Simulation summary

Task: estimate the HSE03 result for ordered HfSn$_{0.5}$Si$_{0.5}$O$_4$ in I$\bar{4}$m2, #119 (remark: doubtful: it includes the strain energy of another functional's geometry).
Answer: E$_{mix}$ (ref. HfSiO$_4$ and HfSnO$_4$, both I41/amd) 32.34 meV/atom